{"compound": "TaNb2WTe8", "space_group": "Imm2", "method": "rev-vdW-DF2", "density of electronic states g(E) within roughly 0.4 eV on either side of the Fermi level [states/eV per atom]": 0.648}
{"compound": "Ta6Pd7", "space_group": "R-3m", "system": "on the lattice of Ta6Ni7", "method": "N12", "density of electronic states g(E) within roughly 0.4 eV on either side of the Fermi level [states/eV per atom]": 0.805}
{"compound": "Co5O8", "space_group": "F-43m", "method": "r²SCAN", "density of electronic states g(E) within roughly 0.4 eV on either side of the Fermi level [states/eV per atom]": 0.734, "spin polarization near the Fermi level [%]": -61.84, "maximum spin magnetic moment on a single atom [Bohr magnetons]": 2.716}
{"compound": "SnGe5", "space_group": "P21/m", "system": "+1.5% biaxial strain in the (001) plane, other dimensions held", "method": "PBEsol", "density of electronic states g(E) within roughly 0.4 eV on either side of the Fermi level [states/eV per atom]": 0.078, "energy difference ΔE with respect to the unstrained lattice [meV/atom]": 4.720, "average in-plane stress (σxx + σyy)/2 (tensile > 0) [GPa]": 2.132}
{"compound": "Fe2Pd8Ru", "space_group": "C2/m", "method": "PBEsol", "density of electronic states g(E) within roughly 0.4 eV on either side of the Fermi level [states/eV per atom]": 1.113, "spin polarization near the Fermi level [%]": -17.66, "maximum spin magnetic moment on a single atom [Bohr magnetons]": 3.143}
{"compound": "Pd2B", "space_group": "I4/mcm", "method": "revTPSS", "density of electronic states g(E) within roughly 0.4 eV on either side of the Fermi level [states/eV per atom]": 0.387}
{"compound": "Li5Ir6Al", "space_group": "Immm", "system": "on the lattice of Mg5Ir6Al", "method": "PBEsol", "density of electronic states g(E) within roughly 0.4 eV on either side of the Fermi level [states/eV per atom]": 1.032}
{"compound": "Mo3Al2C", "space_group": "P4132", "system": "+0.8% uniaxial strain along [111]", "method": "SG4", "density of electronic states g(E) within roughly 0.4 eV on either side of the Fermi level [states/eV per atom]": 0.675}
{"compound": "Sc3As2Se", "space_group": "P63/mmc", "method": "mBEEF", "density of electronic states g(E) within roughly 0.4 eV on either side of the Fermi level [states/eV per atom]": 0.317}
{"compound": "Nb2V2Cr6CoNi", "space_group": "P2/m", "method": "HSE06", "density of electronic states g(E) within roughly 0.4 eV on either side of the Fermi level [states/eV per atom]": 0.849}
{"compound": "InBi4Se7", "space_group": "P-3m1", "system": "+2% biaxial strain in the (0001) plane", "method": "rVV10", "remark": "doubtful: the average over energy may be far from the value at the Fermi level itself, and can even change the other way", "density of electronic states g(E) within roughly 0.4 eV on either side of the Fermi level [states/eV per atom]": 0.251}
{"compound": "C10H6F2AuI4N2", "space_group": "P-1", "method": "MS-PBEl", "remark": "doubtful: the average over energy may be far from the value at the Fermi level itself, and can even change the other way", "density of electronic states g(E) within roughly 0.4 eV on either side of the Fermi level [states/eV per atom]": 0.109}
{"compound": "MnAu5", "space_group": "Pmmn", "system": "-1.2% biaxial strain in the (100) plane", "method": "PBEsol", "density of electronic states g(E) within roughly 0.4 eV on either side of the Fermi level [states/eV per atom]": 0.386, "spin polarization near the Fermi level [%]": -29.98, "maximum spin magnetic moment on a single atom [Bohr magnetons]": 3.952, "energy difference ΔE with respect to the unstrained lattice [meV/atom]": 1.338, "average in-plane stress (σxx + σyy)/2 (tensile > 0) [GPa]": -0.789}
{"compound": "Sr8Ir4CoPd3", "space_group": "R3m", "method": "PBEsol", "density of electronic states g(E) within roughly 0.4 eV on either side of the Fermi level [states/eV per atom]": 0.757, "spin polarization near the Fermi level [%]": -18.91, "maximum spin magnetic moment on a single atom [Bohr magnetons]": 1.469}
{"compound": "Mg2GdLi", "space_group": "I4/mmm", "method": "r²SCAN", "density of electronic states g(E) within roughly 0.4 eV on either side of the Fermi level [states/eV per atom]": 0.571, "Hill-averaged shear modulus GH [GPa]": 11.91, "E_VRH [GPa]": 31.67, "highest Γ-point phonon frequency of the simulation cell [1/cm]": 273.8, "maximum spin magnetic moment on a single atom [Bohr magnetons]": 7.714, "Poisson's ratio (Voigt–Reuss–Hill average)": 0.330}
{"compound": "ZrB12", "space_group": "Fm-3m", "method": "PBEsol+D3(BJ)-ATM", "density of electronic states g(E) within roughly 0.4 eV on either side of the Fermi level [states/eV per atom]": 0.099}
{"compound": "CaRuIn", "space_group": "Pnma", "method": "r2SCAN+rVV10", "density of electronic states g(E) within roughly 0.4 eV on either side of the Fermi level [states/eV per atom]": 0.797}
{"compound": "InGa2Sb3N6", "space_group": "Amm2", "system": "on the lattice of InGa2Al3N6", "method": "r²SCAN", "density of electronic states g(E) within roughly 0.4 eV on either side of the Fermi level [states/eV per atom]": 0.200}
{"compound": "Sc5Pb3", "space_group": "P63/mcm", "method": "WC", "density of electronic states g(E) within roughly 0.4 eV on either side of the Fermi level [states/eV per atom]": 0.799}
{"compound": "Cr3FeCo4", "space_group": "I4/mmm", "method": "AM05", "remark": "doubtful", "density of electronic states g(E) within roughly 0.4 eV on either side of the Fermi level [states/eV per atom]": 1.107, "maximum spin magnetic moment on a single atom [Bohr magnetons]": 1.737}
{"compound": "Zr5TaRu8Ga2", "space_group": "P2/m", "system": "+2.4% biaxial strain in the (100) plane", "method": "r2SCAN+SOC", "density of electronic states g(E) within roughly 0.4 eV on either side of the Fermi level [states/eV per atom]": 0.302}
{"compound": "Ti2ZrMoS8", "space_group": "P2/m", "system": "-0.75% uniaxial strain along [100]", "method": "HSE06", "density of electronic states g(E) within roughly 0.4 eV on either side of the Fermi level [states/eV per atom]": 0.105, "spin polarization near the Fermi level [%]": 77.95, "maximum spin magnetic moment on a single atom [Bohr magnetons]": 1.490}
{"compound": "Mn3Se4", "space_group": "P63/m", "system": "spins ferromagnetic", "method": "r²SCAN", "density of electronic states g(E) within roughly 0.4 eV on either side of the Fermi level [states/eV per atom]": 0.438, "spin polarization near the Fermi level [%]": 98.59, "maximum spin magnetic moment on a single atom [Bohr magnetons]": 4.183}
{"compound": "Ta2MoAl7Co", "space_group": "Cm", "method": "AM05", "density of electronic states g(E) within roughly 0.4 eV on either side of the Fermi level [states/eV per atom]": 0.439}
{"compound": "Pt7Ge3Si", "space_group": "P-6m2", "method": "r²SCAN", "remark": "doubtful: it relaxed to a cell whose proportions differ from the given one's by over 8%", "density of electronic states g(E) within roughly 0.4 eV on either side of the Fermi level [states/eV per atom]": 0.326}
{"compound": "Fe2Pt3Co7", "space_group": "C2/m", "method": "HSE06", "density of electronic states g(E) within roughly 0.4 eV on either side of the Fermi level [states/eV per atom]": 0.211, "spin polarization near the Fermi level [%]": -18.53, "maximum spin magnetic moment on a single atom [Bohr magnetons]": 3.511}
{"compound": "CrPt5P", "space_group": "P4/mmm", "system": "spins ferromagnetic", "method": "LDA", "density of electronic states g(E) within roughly 0.4 eV on either side of the Fermi level [states/eV per atom]": 0.752, "spin polarization near the Fermi level [%]": 70.48, "maximum spin magnetic moment on a single atom [Bohr magnetons]": 2.885}
{"compound": "Ag2Co8Ni", "space_group": "C2/m", "system": "on the lattice of Rh2Co8Ni", "method": "PBEsol", "density of electronic states g(E) within roughly 0.4 eV on either side of the Fermi level [states/eV per atom]": 0.964, "spin polarization near the Fermi level [%]": -63.87, "maximum spin magnetic moment on a single atom [Bohr magnetons]": 1.673}
{"compound": "Al3In3P2N3Sb", "space_group": "Pmm2", "method": "AM05", "density of electronic states g(E) within roughly 0.4 eV on either side of the Fermi level [states/eV per atom]": 0.249}
{"compound": "ScSb2", "space_group": "P4/nmm", "method": "HSEsol", "density of electronic states g(E) within roughly 0.4 eV on either side of the Fermi level [states/eV per atom]": 0.447}
{"compound": "TiW2Mo4Al", "space_group": "R3m", "system": "-2% uniaxial strain along [0001]", "method": "PBEsol", "density of electronic states g(E) within roughly 0.4 eV on either side of the Fermi level [states/eV per atom]": 0.802, "energy difference ΔE with respect to the unstrained lattice [meV/atom]": 5.694, "applied uniaxial stress (σ > 0 for tension) [GPa]": -5.923}
{"compound": "MnNb2S4Se2", "space_group": "P3m1", "system": "spins alternating (10-10) planes", "method": "r2SCAN+rVV10", "density of electronic states g(E) within roughly 0.4 eV on either side of the Fermi level [states/eV per atom]": 0.561, "maximum spin magnetic moment on a single atom [Bohr magnetons]": 3.182}